Simulation summary

At the rev-vdW-DF2 level, HfZrS$_2$Se$_2$ (Cm) (+1% [010] uniaxial strain) shows an elastic strain energy of 0.812 meV atom⁻¹ and a uniaxial stress (+ tensile, − compressive) of 1.163 GPa.
According to DFT-PBEsol, Rb2AgZrOF5 (I4mm) (remark: without LO-TO splitting) has a highest phonon wavenumber at q = 0 (without LO–TO splitting) of 798 cm⁻¹.
At the DFT-PBEsol level, MgBe$_3$S$_2$Te$_2$ (Amm2) shows an aggregate shear-wave velocity V$_S$ of 2.851 km s⁻¹ and a Debye temperature from elastic constants of 348.6 K.
At the HSEsol level, Sr$_2$RuGa (R3m) (at p = 3 GPa) shows a lowest zone-centre optic mode frequency (negative when imaginary) of 80.57 cm⁻¹.
According to PET-MAD-S 1.6 (machine-learned potential), ordered SnS$_{0.5}$Se$_{0.5}$ (I4$_1$/amd) has a lowest zone-centre optic mode frequency (negative when imaginary) of -102.1 cm⁻¹.
According to hybrid DFT (HSE06), PtPd2Al (P4/mmm) has a bulk modulus K of 199 GPa.
According to hybrid DFT (HSE06), Sr$_2$CdAu (Amm2) (remark: doubtful: it includes the strain energy of another functional's geometry) has an E$_{form}$ of -0.49 eV atom⁻¹.
At the HSE06+D3(BJ) level, SnGe$_5$P$_6$ (Cm) (at p = 3 GPa) shows a computed energy gap of 0.00 eV.
According to DFT-PBEsol, RaPdCl6 (R-3m) has a lowest zone-centre optic mode frequency (negative when imaginary) of -43.78 cm⁻¹.
At the r2SCAN+D3(BJ) level, Cd$_4$Zn$_3$S$_5$Te$_2$ (R3m) (at p = 3 GPa) shows a volume of 23.7 A^3/atom.
According to PET-OMat-S (machine-learned potential), SrMoF$_6$ (P312) ((11-20) plane strained biaxially by +0.8%) has an elastic strain energy of 0.237 meV atom⁻¹ and a mean in-plane stress σ$_∥$ (positive = tensile) of 0.282 GPa.
At the DFT-PBEsol level, Ag$_3$H$_2$F (I4/mmm) shows a CBM effective mass of 0.13 mₑ.